DFT (r2SCAN) run on Ba2RhZn2 (space group #12) finished: density of states at the Fermi level = 0.65 per eV per atom
r2SCAN+rVV10 run on Sr2LaSb2 (space group #164) finished: interband part of Im ε(ω) at a photon energy of 3 eV = 9.7, interband part of Im ε(ω) at a photon energy of 5 eV = 6.3